{"compound": "Bi3 Se3 Te1", "space_group": "P21/m", "system": "lead substitutional on bismuth (next to 4 Se and 2 Te), 1 in 12", "method": "LDA", "remark": "doubtful: it includes the strain energy of another functional's geometry", "substitutional energy [eV]": -0.45}
{"compound": "Ge1 Hf1 Mo1", "space_group": "P31m", "system": "tungsten substitutional on hafnium, 1 in 9", "method": "r2SCAN+SOC", "remark": "doubtful: it includes the strain energy of another functional's geometry", "substitutional energy [eV]": 1.77}
{"compound": "15R-zinc sulfide", "system": "gold substitutional on zinc (site 4 of 5), 1 in 15", "method": "vdW-DF2", "remark": "doubtful: it includes the strain energy of another functional's geometry", "substitutional energy [eV]": 3.12}
{"compound": "karrooite (magnesium dititanate)", "system": "copper substitutional on magnesium, 1 in 6", "method": "r2SCAN", "substitutional energy [eV]": 5.25}
{"compound": "Cd5 Mg1 Se1 Te5", "space_group": "Pm", "system": "sulfur substitutional on tellurium (site 1 of 5), 1 in 10", "method": "LDA", "remark": "doubtful: it includes the strain energy of another functional's geometry", "substitutional energy [eV]": -0.49}
{"compound": "gamma-gallium selenide", "system": "hafnium substitutional on gallium (site 2 of 2), 1 in 14", "method": "rVV10", "remark": "doubtful: this method may have relaxed the cell to another structure than the given one", "substitutional energy [eV]": 0.78}
{"compound": "Pb2SeTe", "space_group": "Pmmn", "system": "Sb substituting for Te, 1 in 8", "method": "PET-MAD-S 1.6 (machine-learned potential)", "substitutional energy [eV]": 1.05}
{"compound": "Al1 In6 Sb7", "space_group": "Cm", "system": "tin substitutional on indium (site 4 of 6), 1 in 18", "method": "PBEsol", "remark": "doubtful", "substitutional energy [eV]": 0.64}